We ran DFT (PBEsol) on Ti2CrCoPt2Al2 (Pmmm) (+0.75% uniaxial strain along [100]) and found that its a is 4.187 angstrom, its unit-cell edge length b is 4.274 angstrom, its unit-cell parameter c is 6.079 angstrom, its density is 9.933 g/cc, its average distance from each atom to its closest neighbor is 2.579 angstrom and its minimum first-shell coordination distance d_min of Al is 2.572 angstrom.
We ran r2SCAN+D3(BJ) on ScHSSe (Cmc21) (+3% biaxial strain in the (010) plane) and found that its a is 3.928 angstrom, its unit-cell edge length b is 17.34 angstrom, its unit-cell parameter c is 5.226 angstrom, its density is 2.929 g/cc, its average distance from each atom to its closest neighbor is 2.040 angstrom and its minimum first-shell coordination distance d_min of S is 2.609 angstrom.
When SnSe2 (R-3m) is calculated with HSE06+D3, the a is 3.812 angstrom, the unit-cell parameter c is 19.45 angstrom, the density is 5.631 g/cc, the average distance from each atom to its closest neighbor is 2.698 angstrom, the minimum first-shell coordination distance d_min of Se is 2.698 angstrom and the distance from Se to its farthest first-shell neighbor is 2.698 angstrom. Measurements on SnSe2 (trigonal, P-3m1) find a density of 6.01 g/cm³.
When Cd6S5Te (R3, rhombohedral) (at 1.5 GPa) is calculated with hybrid DFT (HSE06), the a is 7.290 angstrom, the unit-cell parameter c is 20.57 angstrom, the density is 5.063 g/cc, the average distance from each atom to its closest neighbor is 2.551 angstrom, the minimum first-shell coordination distance d_min of Cd is 2.515 angstrom and the distance from Cd to its farthest first-shell neighbor is 2.769 angstrom.
When ordered PtSe1.8Te0.2 (Cm, monoclinic) (-3.6% uniaxial strain along [001]) is calculated with r2SCAN+D3(BJ), the a is 12.56 angstrom, the unit-cell edge length b is 3.810 angstrom, the unit-cell parameter c is 13.53 angstrom, the density is 9.478 g/cc, the average distance from each atom to its closest neighbor is 2.514 angstrom and the minimum first-shell coordination distance d_min of Pt is 2.498 angstrom.
We ran DFT (r2SCAN) on Sn6Ge7Pb3 (Pm, monoclinic) (at 1 GPa) and found that its a is 7.593 angstrom, its unit-cell edge length b is 4.366 angstrom, its unit-cell parameter c is 14.54 angstrom, its density is 6.346 g/cc, its average distance from each atom to its closest neighbor is 2.628 angstrom and its minimum first-shell coordination distance d_min of Sn is 2.601 angstrom.
When IrCu4Al7 (Cmm2) (at 16 GPa) is calculated with DFT (r2SCAN), the a is 4.527 angstrom, the unit-cell edge length b is 8.116 angstrom, the unit-cell parameter c is 8.320 angstrom, the density is 6.902 g/cc, the average distance from each atom to its closest neighbor is 2.363 angstrom and the Ir-site bond distance averaged over the first neighbor shell is 2.346 angstrom.
When Ti3RuCoCu (I4/mmm) (+1.5% biaxial strain in the (001) plane) is calculated with DFT (r2SCAN), the a is 4.364 angstrom, the unit-cell parameter c is 18.00 angstrom, the density is 7.116 g/cc, the average distance from each atom to its closest neighbor is 2.635 angstrom, the minimum first-shell coordination distance d_min of Cu is 2.656 angstrom and the distance from Cu to its farthest first-shell neighbor is 3.086 angstrom.